DFT results

[HSE06] vanadium on Mo's site beside O on S's site in free-standing monolayer 2H-MoS2 (remark: a hybrid suits the metal reservoir poorly; not checked against measurements): formation energy when neutral (from bcc V, O2 gas, bcc Mo and α-S) = -0.96 eV
[rev-vdW-DF2] substitutional Cr on the Te site in freestanding 2H-MoTe₂ monolayer (remark: a lower bound, as the guest's own compounds aren't counted; not checked against measurements): defect formation energy in the neutral charge state, Mo-rich limit, bulk bcc Cr as the Cr reservoir = 3.38 eV, defect formation energy in the neutral charge state, Te-rich limit, bulk bcc Cr as the Cr reservoir = 3.64 eV
[rev-vdW-DF2] oxygen substituting for boron next to an adsorbed hydrogen atom in suspended monolayer h-BN (remark: the same atoms are lower as another defect; depends on the cell's size; a lower bound, as the guest's own compounds aren't counted; not checked against measurements): formation energy of the defect in its neutral state, B-rich, with O from O₂ gas and H from H₂ gas = 5.03 eV, formation energy of the defect in its neutral state, N-rich, with O from O₂ gas and H from H₂ gas = 2.48 eV
[r2SCAN+rVV10] As substituting for S in free-standing monolayer 1T-PtS₂ (remark: a lower bound, as the guest's own compounds aren't counted; not checked against measurements): neutral defect formation energy under Pt-rich conditions, with μ_As referenced to solid As = 0.76 eV, neutral defect formation energy under S-rich conditions, with μ_As referenced to solid As = 1.31 eV
[rev-vdW-DF2] O substituting for S in free-standing monolayer 1T-HfS₂ (remark: not checked against measurements): charge-neutral formation energy with respect to O₂ gas and α-sulfur = -2.58 eV
[rev-vdW-DF2] substitutional Mo on the W site in freestanding 2H-WS₂ monolayer (remark: not checked against measurements): neutral-defect formation energy versus bcc Mo and bcc W = -0.21 eV
[HSE06] Cl adatom on freestanding monolayer buckled arsenene (remark: not checked against measurements): E_form (neutral, from Cl₂ gas) = -0.08 eV
[HSE06] ZrNCl (β form, freestanding monolayer) with C in place of one N atom (remark: not checked against measurements): formation energy when neutral (from graphite and N2 gas) = 4.29 eV
[rev-vdW-DF2] H on Se's site in free-standing monolayer 1T-PtSe2 (remark: depends on the cell's size; not checked against measurements): ΔHf(q = 0) vs H₂ gas and solid Se = 1.81 eV
[rev-vdW-DF2] single Mo vacancy in a freestanding 2H-MoSe₂ monolayer (remark: not checked against measurements): E_form (neutral, bcc Mo reference) = 5.86 eV, E_form of the neutral defect, Mo-rich = 5.86 eV, E_form of the neutral defect, Se-rich = 4.02 eV
[r2SCAN+rVV10] P substituting for S in free-standing monolayer 1T-SnS₂ (remark: not checked against measurements): formation energy when neutral (from black P and α-S) = 2.39 eV
[r2SCAN+rVV10] Sn_Bi in free-standing monolayer BiOCl (remark: not checked against measurements): formation energy when neutral (from α-Sn and solid Bi) = 0.73 eV